Formula; Symmetry; System; Functional; Remark; Surface energy [J/m2]
Zr4In5; I4/mmm; (100) surface; r2SCAN; -; 1.4
AgGaSeS (011) surface; I212121; -; r2SCAN; -; 0.4
La4SnTe3 (201) surface; Cmmm; -; r2SCAN; -; 0.5
SrAl(BO3)F2 (10-12) surface; P-62c; -; r2SCAN; -; 0.8
Sr2Nb2O7; C2/m; (132) surface; r2SCAN; -; 0.8
YAs3S6; R-3; (3-1-21) surface; r2SCAN+rVV10; perhaps lowered by a distortion; 0.3
monoclinic K1.5Na0.5CrO4 (11-2) surface; -; non-spin-polarized; r2SCAN; -; 0.4
perovskite CaZrS3; Pnma; (101) surface; r2SCAN+rVV10; -; 0.8
Ca3Fe2Re2O12; P1; (001) surface; r2SCAN; perhaps lowered by a distortion; 0.9
In3VO6 (21-34) surface; R-3; -; r2SCAN; -; 1.1
Bi3SbTe2 (131) surface; C2/c; -; r2SCAN+rVV10; -; 0.4
Heusler Ni2HfAl (331) surface; -; non-spin-polarized; r2SCAN; -; 2.1